optB88-vdW gives hexagonal MgScGa(10-10) (space group P63/mmc, #194) (16.4 Å slab) a work function Φ of 3.91 eV.